First-principles data

vacancy-ordered double perovskite Cs2ZrCl6 was studied in r2SCAN+rVV10, where its mean Bader charge on cesium atoms equals 0.88 e, its mean Bader charge on zirconium atoms equals 2.45 e and its mean Bader charge on chlorine atoms equals -0.70 e.

Within DFT (r2SCAN), Sc2NiSn2 (C2/m, No. 12) is found to have a mean Bader charge on scandium atoms of 1.50 e, a mean Bader charge on nickel atoms of -0.97 e and a mean Bader charge on tin atoms of -1.01 e.

K3OI (Pm-3m, No. 221) was studied in r2SCAN+rVV10, where its mean Bader charge on potassium atoms equals 0.78 e, its mean Bader charge on oxygen atoms equals -1.53 e and its mean Bader charge on iodine atoms equals -0.82 e.

YPt10Bi (Pmmm) was studied in DFT (r2SCAN), where its mean Bader charge on yttrium atoms equals 1.99 e, its mean Bader charge on platinum atoms equals -0.31 e and its mean Bader charge on bismuth atoms equals 1.12 e.

Within r2SCAN+rVV10, Nb2S9 (P-1) is found to have a mean Bader charge on niobium atoms of 1.70 e and a mean Bader charge on sulfur atoms of -0.38 e.

Within r2SCAN+U, CoPtF6 (R-3) is found to have a mean Bader charge on cobalt atoms of 1.62 e, a mean Bader charge on platinum atoms of 2.06 e and a mean Bader charge on fluorine atoms of -0.61 e.

Within DFT (r2SCAN), PuRh3 (Pm-3m, No. 221) is found to have a mean Bader charge on plutonium atoms of 1.33 e and a mean Bader charge on rhodium atoms of -0.44 e.

Co2P3O10 (P-1, No. 2) was studied in r2SCAN+U, where its mean Bader charge on cobalt atoms equals 1.66 e, its mean Bader charge on phosphorus atoms equals 3.88 e and its mean Bader charge on oxygen atoms equals -1.50 e.

Within r2SCAN+rVV10, KGaCl3 (P21/c, No. 14) is found to have a mean Bader charge on potassium atoms of 0.88 e, a mean Bader charge on gallium atoms of 1.12 e and a mean Bader charge on chlorine atoms of -0.67 e.

Within DFT (r2SCAN), Ti2NiB2 (P4/mbm, No. 127) is found to have a mean Bader charge on titanium atoms of 1.47 e, a mean Bader charge on nickel atoms of -0.62 e and a mean Bader charge on boron atoms of -1.16 e.

BaSrCuGe (R3m) was studied in r2SCAN+rVV10, where its mean Bader charge on barium atoms equals 0.93 e, its mean Bader charge on strontium atoms equals 0.81 e, its mean Bader charge on copper atoms equals -0.49 e and its mean Bader charge on germanium atoms equals -1.25 e.

Sc2Si (Pnma, No. 62) was studied in DFT (r2SCAN), where its mean Bader charge on scandium atoms equals 1.31 e and its mean Bader charge on silicon atoms equals -2.62 e.